Computed values

At the transition-state theory on r2SCAN+rVV10 level, bis(ethylcyclopentadienyl)ruthenium adsorbed on amorphous Al2O3 with no terminating surface groups (1.11 nm² surface unit cell, gas-phase pressure of 10 Pa) (remark: includes a rearrangement of the surface; one patch of a glass that a learned potential made) shows a log10(θ) at adsorption-desorption equilibrium for the intact molecule, 250 °C, reactions ignored of -0.2.